First-principles data

At the HSE12s level, Cu2ZnSnS4 (Pm, monoclinic) (remark: doubtful: it includes the strain energy of another functional's geometry) shows a ΔE relative to the Pmn21 configuration of 57.37 meV/atom.